compound  symmetry  system  method  remark  result
amorphous Ga-Zn oxide (Ga:Zn = 2:1)  -  Ga atom (bonded to 4 O; 3.05 Å from the defect) at an O vacancy (charge +2; the missing O was bonded to 2 Ga and 1 Zn; nearest metals Ga at 2.0 Å, Ga at 2.4 Å, Zn at 2.9 Å, Ga at 3.0 Å and Zn at 3.7 Å)  r2SCAN meta-GGA  such values missed their lab check; a learned potential made the glass; includes a lasting rearrangement of the glass  ⁷¹Ga quadrupole coupling C_Q (eQV_zz/h) -14.5 MHz; electric field gradient asymmetry parameter 0.68
4H-CSi  -  Be–N complex (Be(Si)–N(C)), 4H polytype, charge 0, spin 1/2, on the hexagonal site of C and the hexagonal site of Si, about Cs symmetry, nucleus: Be with 2 C at 1.81 to 1.82 Å and 1 N at 1.89 Å, part of the defect, 2.22 Å from the atom with the most spin  HSE06 hybrid DFT  -  ⁹Be isotropic hyperfine interaction constant a 4.12 MHz; axial component b of the beryllium-9 hyperfine tensor (A∥ = A_iso + 2b) -1.67 MHz; local spin population from Voronoi analysis 0.064 electrons; s-orbital spin population in the atom's PAW sphere -0.002 electrons; p-orbital spin population in the atom's PAW sphere 0.028 electrons
Ge(111):H  -  neutral Bi atom on Ge's site, cell cross-section 1.25 nm² parallel to the surface  r2SCAN+rVV10  this method missed its lab check  energy change on moving the substituent from the eighth atomic layer to the outermost layer (negative if favourable) -0.05 eV; E_seg(8→2) (negative = favourable) 0.07 eV; segregation energy from the eighth atomic layer to the third atomic layer (negative if favourable) 0.00 eV; ΔE_seg from layer 8 to layer 4 (negative values favour segregation) 0.02 eV; E_seg(8→1) with the site's H desorbed as ½ H2 (negative = favourable) -1.59 eV
vacuum-separated Hf0.5Zr0.5O2 (100) slab containing 3 cation planes and constructed from the non-centrosymmetric orthorhombic structure (space group Pca2_1)  -  polarization along the c axis, alternating Hf/Zr layers, bare surfaces  HSE06 on r2SCAN+rVV10 geometries  not checked against measurements  parent-crystal ΔE vs. bulk monoclinic (P21/c) 66.5 meV per cation
Ta at the Σ3 (111)[1-10] symmetric tilt grain boundary of bcc W  -  substituted for the most compressed W atom, one solute atom per 0.70 nm² of grain boundary  r2SCAN meta-GGA  this method missed its lab check  impurity segregation energy with respect to the substitutional position in bulk W (negative = attractive) 0.57 eV
Ir(MeCp)(cod) adsorbed on Ir(211) precovered with 1.1 (MeCp) per nm²  -  1.82 nm² cell, cod: 1,5-cyclooctadiene  rev-vdW-DF2  this method missed its lab check on clean surfaces; an adsorbate's ring lies on the surface, and has nearly left its metal; it binds differently on the clean surface  change in adsorption energy relative to the clean surface (positive = weaker binding) 0.71 eV
AlN in the NaCl (B1) structure containing 16.7% gallium and 16.7% gadolinium on the metal sites  -  σ = 0, single SQS configuration, Al32Ga8Gd8N48  HSE06 on r2SCAN+rVV10 geometries  not checked against measurements; 4f levels left out  E_VBM − E_VBM(wurtzite), aligned at the anions 0.50 eV; CBM relative to wurtzite CBM (aligned at the anions) -0.02 eV
CTi  No. 225  V_C–I complex, I coordinated by 6 Ti and 12 C, vacancy formation energy included, I referenced to I2 gas and removed C to elemental C  PBEsol on rescaled r2SCAN geometries  not checked against measurements; the small cell strains the trapped impurity, raising its energy  dissolution energy neglecting zero-point vibrations 6.08 eV; ZPE-corrected solution energy (ZPE from r2SCAN) 6.11 eV